Computed values

* ferroelectric orthorhombic (Pca2_1) Hf0.5Zr0.5O2(111) sandwiched between short-circuited Pt(111) electrodes, 6 cation planes thick, ordered alloy, fcc Pt strained to fit the film, abrupt single-domain model, polarization counted from cubic fluorite, with W in place of all the outermost cations and 1 O added for each outermost cation at its top interface: RPBE on r2SCAN+rVV10 geometries (remark: not checked against measurements; an electrode reconstructed; sensitive to spin; such voltages were far off in lab checks, mostly with the wrong sign) built-in potential difference at zero D field (electron SBH, top minus bottom) -0.29 V